Simulation summary

With r²SCAN, we obtain for Pt$_{5}$SrSi$_{12}$ (space group C2/m) an elongation of the equilibrium shape of 1.04, a flatness of the equilibrium shape of 1.237, a share of the equilibrium shape on its main form of face of 16 %, a mean surface energy of the equilibrium shape of 1.17 J/m², a formation energy of a 5 nm particle of -0.342 eV per atom and a sphericity of the equilibrium shape of 0.94.